First-principles data

formula & symmetry & case & functional & remark & result \\
\hline
Heusler TiCu$_{2}$Al & - & +2% biaxial strain in the (110) plane, other dimensions held & PET-OMAD-S (machine-learned potential) & - & energy relative to the unstrained cell 9.665 meV/atom; mean in-plane stress, positive in tension 5.584 GPa \\
AgMn$_{2}$InTe$_{4}$ & I$\bar{4}$2m, #121 & +1.5% biaxial strain in the (001) plane, other dimensions held & MACE-MPA-0+D3(BJ) (machine-learned potential) & - & energy relative to the unstrained cell 3.672 meV/atom; mean in-plane stress, positive in tension 1.179 GPa \\
SrTa$_{2}$O$_{6}$ & C2/m, #12 & +3.6% shear strain between [100] and [010] & r2SCAN-L & - & energy relative to the unstrained cell 2.777 meV/atom; shear stress 1.661 GPa \\
GeSi$_{5}$C$_{2}$ & Pmm2, #25 & +2.4% uniaxial strain along [100] & HISS & - & energy relative to the unstrained cell 6.682 meV/atom; uniaxial stress, positive in tension 6.030 GPa \\
cotunnite HfO2 & Pnma & +1.2% biaxial strain in the (001) plane & DFT-LDA & - & energy relative to the unstrained cell 3.975 meV/atom; mean in-plane stress, positive in tension 5.452 GPa \\
N & P63/mmc & +4.5% uniaxial strain along [11-20], other dimensions held & DFT-LDA & - & energy relative to the unstrained cell 0.049 meV/atom; uniaxial stress, positive in tension 0.192 GPa \\
Si$_{2}$SnGe & Cc, #9 & +2% uniaxial strain along [001] & DFT-LDA & - & energy relative to the unstrained cell 3.696 meV/atom; uniaxial stress, positive in tension 2.575 GPa \\
LaPtSn & P-6m2 & -2.4% biaxial strain in the (11-20) plane & hybrid DFT (HSE06) & doubtful & energy relative to the unstrained cell 7.910 meV/atom \\